## hydrogenated amorphous silicon carbide (SiC:H) with 42% H (modelled as Si40C44H60), reaction Si-H + HF → Si-F + H2 of one molecule with one Si-H bond, at one 1.48 Å bond picked as typical, with the attacked Si bonded to 1 H and 3 C, and the leaving H to 1 Si
PBE0-D3(BJ) on r2SCAN+rVV10 geometries results
remark: not checked against measurements; the glass is a bond-switching model
energy of the molecule beside the bond before it reacts (relative to the free gas and the empty glass): -0.29 eV

## O dangling bond on a single Ge near the GeO2/Ge(001) interface (model 2), within non-crystalline GeO2, 4.3 Å from interface no. 2
HSE results
remark: one site in one model; one charge is only metastable; this method missed its lab check; includes rebonding
vertical level above valence band of Ge (charge 0 to -1): 0.82 eV
relaxation energy after the vertical transition (charge 0 to -1): 1.85 eV
mass-weighted displacement ΔQ between the charge states (0/-1): 16.0 amu^½ Å

## N-adatom 2×2 surface of GaN(0001), covered with H, reaction Ga(CH3)3(g) + H* → Ga(CH3)2* + CH4(g) (exchange with a surface group; the molecule's C atom bonds to the surface group's H atom, and the rest of the molecule stays on the surface) at a surface N adatom, surface supercell of 1.05 nm²
rev-vdW-DF2//r2SCAN+rVV10 results
remark: not checked against measurements; a lower path may exist
transition-state energy (relative to the separated reactants): 0.63 eV
reverse barrier (from the adsorbed products): 1.69 eV

## gas-phase reaction MoOF4 + Si(OH)(CH3)(OSiH3)2 → MoO(OSi(CH3)(OSiH3)2)F3 + HF, second reactant: a molecular model of a silanol beside a methyl; surface modeled: a low-k organosilicate
PW6B95-D3(BJ)//ωB97X-D3(BJ) (ωB97X-V for some structures) results
remark: not checked against measurements
activation enthalpy at 298 K (from separated reactants, singlet path): -2.9 kJ/mol

## aqueous cleavage of the Hf-O bond of Hf(OH)3-OZr(OH)3 (a cluster model of doped or mixed HfO2) by HF with H3O⁺, 3 extra explicit H2O, [etchant] = 1 M (pre-associated), not the lowest path found, metal first coordinates the incoming group
ωB97M-V/SMD//B3LYP-D4 results
remark: this method missed its lab check; the metal has fewer neighbors than in many solids, so may react far more easily than its film; the metal may hold too few waters; ωB97M-V's barriers on metals are below measured ones; forms with a further bridge, which can be much lower, were left out
Gibbs energy barrier at 25 °C (largest rise from the reactants or any minimum reached first): 82.2 kJ/mol

## low quartz (silica), Va_O center, charge -1, spin 1/2, about C1 symmetry, nucleus: Si with 3 O at 1.66 to 1.70 Å and 1 Si at 2.43 Å, 2.43 Å from the atom with the most spin
r2SCAN on HSE06 geometries results
remark: a lower, rearranged state exists; the isotropic part lacks core polarization
isotropic ²⁹Si hyperfine coupling a: -587 MHz
axial ²⁹Si hyperfine coupling b (A∥ = a + 2b): -27.0 MHz

## the reaction NH2* + O* → NH* + OH* on Al-terminated Al3Ti(110)
rev-vdW-DF2 results
N-H distance in the transition state (breaking bond): 1.45 Å
H-O distance in the transition state (forming bond): 1.16 Å
magnitude of the transition state's imaginary frequency (rigid slab): 903 cm-1
net Bader charge on the adsorbate in the transition state: -2.55 e
zero-point correction to the forward barrier: -0.16 eV

## wet-chemical step in which aqueous OH⁻ breaks the Si-F bond on post-halogen-etch silicon (modeled as the cluster Si(SiH3)3-F), no further explicit waters, etchant at 1 mol/L, associative path
r2SCAN-D4/SMD//B3LYP-D4 results
remark: this method missed its lab check; with so few waters the separated reactants lie too high, so the etchant seems too reactive
Gibbs energy barrier at 25 °C (largest rise from the reactants or any minimum reached first): 31.5 kJ/mol
log10 of the Eyring rate per bond in s⁻¹ (25 °C, 1 mol/L of etchant): 7.3

## tetragonal (P42/nmc) HfO2 with Al on 3.12% of the cation sites and Nb on 3.12% of the cation sites, stress-free, one quasi-random Hf30AlNbO64 cell
DFT-LDA results
remark: not checked against measurements; the cell is held, and may deform if free
mean optical permittivity: 5.22

## reaction Zr(CH3)(Cp)* → Zr(CH3)* + (Cp)* on Si-terminated ZrSi2(021) (axes c < a < b)
harmonic transition-state theory on RPBE//rev-vdW-DF2 results
log10 of the forward rate constant in s⁻¹ (200 °C): -5.8
log10 of the forward rate constant in s⁻¹ (300 °C): -2.3
log10 of the forward rate constant in s⁻¹ (400 °C): 0.2
log10 of the backward rate constant in s⁻¹ (300 °C, per site at unit coverages): 5.8

## second transition state in the aqueous cleavage of the Si-N bond of Si(NHSiH3)2(OH)-NHSiH3 (a cluster model of silicon nitride) by H3PO4 with H3O⁺, 3 further explicit waters, etchant at 1 mol/L, its parts already together, associative path; at this point: H transfer
ωB97M-V/SMD//B3LYP-D4 results
Si-N Wiberg bond order (bond to the leaving group): 0.43
intrinsic atomic orbital charge on the central Si: 1.75 e
intrinsic atomic orbital charge on the leaving N: -0.94 e

## SiMe3Cl adsorbed on Ir(111), with a quarter layer of O in fcc hollows (2×2), molecular adsorbate, areal density 0.98 nm⁻²
r2SCAN+rVV10 results
remark: at best metastable, as a reacted form is lower in r2SCAN+rVV10
net Bader charge on the adsorbate: 0.14 e
work function change on adsorption: -1.31 eV